Computed values

oxygen interstitial in low-density a-InGaZnO4 with a density of 5.53 g cm⁻³ (at a site where it rests at charge 0 as a peroxide ion, with O bonded to Zn at 1.89 Å, In at 2.10 Å, and O bonded to Ga at 1.88 Å, Zn at 2.13 Å) was studied in HISS (remark: a learned potential made the glass; not checked against measurements, and a related check on crystals missed; one site in one model), where its (2−/0) transition level below the conduction band equals 1.43 eV.
N on O's site in amorphous Ga-Zn oxide (Ga:Zn = 1:1) (mean over sites) was studied in HSE06 (relaxed in HSE06) (remark: a learned potential made the glass; not checked against measurements, and a related check on crystals missed; the RPA puts such levels lower in energy), where its (−/+) transition level below the conduction band equals 1.42 eV.
Within DFT-HSE06, H at an interstitial site in amorphous In-Ga-Sn oxide (In:Ga:Sn = 4:1:1 at. ratio) (155-atom model no. 5) (remark: a learned potential made the glass; not checked against measurements; the RPA puts such levels lower in energy) is found to have an energy below the CB edge at which the formation energies of the most stable +1 site and the most stable -1 site cross (hydride only for charge -1) of -1.45 eV and a thermodynamic (+1/-1) level measured downwards from the conduction band minimum, with the site optimized separately for each charge state of -1.14 eV.